DFT results

r2SCAN+D3(BJ) gives Al substituting for Sn in VSnS2Se2 (P-3m1) (1 in 4) a substitution energy of -1.2 eV.
r²SCAN predicts that chromium on the silicon site in Si2CN4 (Pc) (1 out of 8) has a substitution energy of 2.9 eV.
PBEsol+D3(BJ) gives barium on the rubidium site in Rb2CdSnCl6 (R-3) (1 out of 8) (remark: doubtful: it includes the strain energy of another functional's geometry) a substitution energy of -0.7 eV.
GGA-PBEsol gives Ta substituting for W in B2 WMo (Pm-3m) (1 in 16) a substitution energy of -0.6 eV.
PET-OMat-S (machine-learned potential) predicts that ruthenium on the iridium site (site 2 of 2) in Zr4MoIr3 (I4/mmm) (1 out of 12) has a substitution energy of 0.4 eV.
SevenNet-l3i5 (machine-learned potential) gives calcium on the yttrium site in SrY2O4 (Fd-3m) (1 out of 8) a substitution energy of 3.4 eV.
MACE-MPA-0 (machine-learned potential) gives tungsten on the gallium site in Ti2GaN (P6_3/mmc) (1 out of 8) a substitution energy of 1.5 eV.
GGA-PBEsol predicts that antimony on the silicon site (next to 4 Mo, 1 Si and 4 Ti) in Ti2Mo3Si4 (P2_1/c) (1 out of 16) has a substitution energy of 2.0 eV.